HSE06 on r2SCAN geometries gives an In atom (bonded to 5 O; 2.66 Å from the defect) at interstitial H (charge +1; as a hydroxyl; nearest metals Ga at 2.5 Å, Ga at 2.6 Å, Zn at 2.6 Å, In at 2.7 Å and Ga at 2.9 Å) in low-density amorphous InGaZnO$_{4}$ (5.24 g/cm³) (remark: such values missed their lab check, which had only other elements; a learned potential made the glass; the sign means little, as η is near 1) a nuclear quadrupole interaction constant C_Q(¹¹⁵In) of 262 MHz.